First-principles data

HSE06 on r2SCAN geometries run on amorphous InGaZnO_x (In/Ga/Zn molar ratio 3/1/1), O atom (bonded to 2 In, 1 Ga and 1 Zn; 4.00 Å from the defect) at interstitial H (charge +1; as a hydroxyl; nearest metals In at 2.5 Å, Zn at 2.6 Å, In at 2.8 Å, In at 2.8 Å and Zn at 2.8 Å) (remark: such values missed their lab check; a learned potential made the glass; includes a lasting rearrangement of the glass) finished: C_Q (e²qQ/h) of ¹⁷O = 2.46 MHz
HSE06 on r2SCAN geometries run on amorphous InGaZnO4 generated with a cooling rate of 3 K/ps, O atom (bonded to 2 In and 2 Zn at 1.99 to 2.15 Å), defect-free, quenched sample 7 (remark: such values missed their lab check; a learned potential made the glass) finished: C_Q (e²qQ/h) of ¹⁷O = 2.82 MHz